Calculated properties

We ran r2SCAN on an H atom (neighbours Zn at 1.74 Å (which has 3 O), In at 1.91 Å (5 O); nearest O at 2.85 and 2.86 Å) at an O vacancy holding one H (charge 0; as H on metal; the missing O was bonded to 2 In and 2 Zn; nearest metals Zn at 1.9 Å, In at 2.0 Å, In at 2.5 Å, Zn at 2.8 Å and In at 3.5 Å) in a-InGaZnO4 (cooling rate 270 K/ps) (remark: a learned potential made the glass; this form is never the stable one in HSE06) and found that its net s spin on the atom (in its PAW sphere) is 0.007 electrons.